formula, system, functional, remark, ΔE_diss(0 K) [eV]
the gas-phase dissociation TaCl5(NMe3) → TaCl5 + NMe3, -, ωB97M-V//ωB97X-D3(BJ), not checked against measurements, 1.12
loss of CH3 from C3H8 to give C2H5 in the gas phase, parent molecule: propane, PBE0-D3(BJ)//ωB97X-D3(BJ), not checked against measurements, 3.65
reaction RhOF2(g) → RhF2(g) + O(g), -, ωB97M-V//ωB97X-D3(BJ), "not checked against measurements; unsure, as CCSD(T) disagrees", 2.79
loss of OH from GaCl(OH) to give GaCl in the gas phase, -, PBE0-D3(BJ)//ωB97X-D3(BJ), not checked against measurements, 2.04
reaction CHF2CHF2(g) → CHF2CHF(g) + F(g), "parent molecule: 1,1,2,2-tetrafluoroethane", B2GP-PLYP-D3(BJ)//ωB97X-D3(BJ), not checked against measurements, 4.99
gas-phase dissociation Mo(NMe2) → Mo + NMe2, -, CCSD(T)//ωB97X-D3(BJ), not checked against measurements, 2.24
the gas-phase dissociation Mn(OH)2 → Mn(OH) + OH, -, PBE0-D3(BJ)//ωB97X-D3(BJ), not checked against measurements, 4.24
gas-phase dissociation AlH2(NMe3) → AlH(NMe3) + H, -, B2GP-PLYP-D3(BJ)//ωB97X-D3(BJ), not checked against measurements, 2.51